Calculated properties

DFT (r2SCAN) run on YCoSi2 (Cmcm), (110) facet, without spin polarization finished: surface energy γ = 1.65 J/m²
DFT (r2SCAN) run on Fe7Co2 (P-3m1), (0001) facet finished: surface energy γ = 2.83 J/m²
DFT (r2SCAN) run on Co3CdN (Pm-3m), (110) facet finished: surface energy γ = 1.72 J/m²
r²SCAN+rVV10 run on Sb8Te (P-3m1), (0001) facet finished: surface energy γ = 0.24 J/m²
r²SCAN+U+rVV10 run on beta-FeMoO4, (010) facet finished: surface energy γ = 0.56 J/m²
DFT (r2SCAN) run on Ag2Ru2O7 (Fd-3m), (110) facet finished: surface energy γ = 0.92 J/m²
DFT (r2SCAN) run on ThCoSi3 (I4mm), (110) facet, without spin polarization finished: surface energy γ = 1.53 J/m²
DFT (r2SCAN) run on VNi2Be (P4/mmm), (103) surface, no spin finished: surface energy γ = 2.90 J/m²